Simulation summary

Q: What does DFT-PBEsol give for O6 Sb1 Te1 Tl1 (space group P312) (-2% (0001) biaxial strain)?
A: The calculated smallest direct gap is 2.200 eV.